Simulation summary

1. S substituting for Al at the (211) twin boundary in θ-CuAl2, substituting for Al 1.2 Å from the boundary plane, one solute atom per 0.74 nm²: DFT-r2SCAN (remark: not checked against measurements; the solute relaxes over 1 Å off that site) solute segregation energy, referenced to a substitutional site in bulk CuAl2 (negative values favour segregation) -0.20 eV